Within DFT-r2SCAN, Co substituting for Ru in YRuP [P-62m] (1 in 9) is found to have a unit cell dimension a of 6.798 Å, a unit cell dimension c of 3.790 Å, a mean distance between the dopant and its 12 nearest neighbours of 2.839 Å and a lattice volume change on a per-atom basis of -0.661 %.

Within DFT-r2SCAN, monoclinic Ba₂C₂Br [C2/c] is found to have a unit cell dimension a of 15.95 Å, a b lattice parameter of 4.633 Å, a unit cell dimension c of 7.759 Å, a ρ_calc of 4.481 g/cc, an avg. NN distance r_NN of 2.300 Å and an angle β between the conventional lattice vectors a and c of 101.8 degrees.

Within DFT-r2SCAN, Pb substituting for Sb (next to 1 Co, 1 Rh and 2 Sb) in RhCo3Sb12 [R-3] (1 in 24) is found to have a unit cell dimension a of 12.97 Å, a unit cell dimension c of 7.890 Å, a mean distance between the dopant and its 4 nearest neighbours of 2.828 Å and a lattice volume change on a per-atom basis of 0.624 %.

Within DFT-r2SCAN, Ta_W in tetragonal WNa₂O₄ [I4₁/amd] (site fraction 1/4) is found to have a unit cell dimension a of 6.446 Å, a unit cell dimension c of 9.122 Å, a mean distance between the dopant and its 4 nearest neighbours of 1.862 Å and a lattice volume change on a per-atom basis of 1.178 %.

Sn_Al (site 2 of 3) in tetragonal Al₄GaAu₃La₂ [P-4m2] (doped with 25% tin) was studied in DFT-PBEsol, where its unit cell dimension a equals 4.369 Å, its unit cell dimension c equals 10.99 Å, its mean distance between the dopant and its 4 nearest neighbours equals 2.710 Å and its lattice volume change on a per-atom basis equals 3.784 %.

Within DFT-r2SCAN, tetragonal Al₂CuPt₂FeTi₂ [P-4m2] is found to have a unit cell dimension a of 4.299 Å and a unit cell dimension c of 6.121 Å.

Ga_Hg (site 1 of 2) in monoclinic HgCd₂Te₃ [Cm] (site fraction 1/6) was studied in DFT-r2SCAN, where its unit cell dimension a equals 17.09 Å, its b lattice parameter equals 4.670 Å, its unit cell dimension c equals 11.02 Å, its mean distance between the dopant and its 4 nearest neighbours equals 2.722 Å and its lattice volume change on a per-atom basis equals -0.127 %.

Within DFT-r2SCAN, Cd_Pd (site 1 of 2) in α-Pd₃Nb (site fraction 1/27) is found to have a unit cell dimension a of 3.920 Å, a unit cell dimension c of 8.012 Å, a mean distance between the dopant and its 12 nearest neighbours of 2.832 Å and a lattice volume change on a per-atom basis of 0.809 %.

Within r2SCAN+rVV10, Sc_V in trigonal VMoSe₂Te₂ [P3m1] (site fraction 1/4) is found to have a unit cell dimension a of 3.472 Å, a unit cell dimension c of 13.56 Å, a mean distance between the dopant and its 6 nearest neighbours of 2.742 Å and a lattice volume change on a per-atom basis of 1.965 %.

Within DFT-r2SCAN, Hg_Ag in hexagonal AgF [P6₃/mmc] (site fraction 1/18) is found to have a unit cell dimension a of 3.181 Å, a unit cell dimension c of 6.536 Å, a mean distance between the dopant and its 6 nearest neighbours of 2.387 Å and a lattice volume change on a per-atom basis of 1.073 %.

Within DFT-PBEsol, tetragonal GaNiCr₄S₈ [I-4m2] is found to have a unit cell dimension a of 6.874 Å and a unit cell dimension c of 9.724 Å.

Within DFT-r2SCAN, W_Nb in tetragonal Ru₆MoNb [P4/mmm] (site fraction 1/4) is found to have a unit cell dimension a of 3.845 Å, a unit cell dimension c of 7.690 Å, a mean distance between the dopant and its 12 nearest neighbours of 2.710 Å and a lattice volume change on a per-atom basis of -0.400 %.

Within DFT-r2SCAN, monoclinic In₆P₃As₂Sb [Pm] is found to have a unit cell dimension a of 6.059 Å, a b lattice parameter of 4.299 Å and a unit cell dimension c of 12.93 Å.

Within DFT-r2SCAN, monoclinic MoV₈Hf₃ [Cm] is found to have a unit cell dimension a of 8.729 Å, a b lattice parameter of 5.040 Å and a unit cell dimension c of 8.997 Å.

Within DFT-r2SCAN, Zn_Hg (next to 2 Se and 2 Te) in triclinic ordered Cd₀.₆Hg₀.₄Se₀.₈Te₀.₂ [P1] (site fraction 1/6) is found to have a unit cell dimension a of 4.397 Å, a b lattice parameter of 6.189 Å, a unit cell dimension c of 11.59 Å, a mean distance between the dopant and its 4 nearest neighbours of 2.560 Å and a lattice volume change on a per-atom basis of -1.584 %.

monoclinic ZnBeS₂ [Cm] was studied in DFT-HSE06, where its unit cell dimension a equals 6.293 Å, its b lattice parameter equals 3.633 Å, its unit cell dimension c equals 6.332 Å, its ρ_calc equals 3.369 g/cc, its avg. NN distance r_NN equals 2.162 Å and its angle β between the conventional lattice vectors a and c equals 109.4 degrees.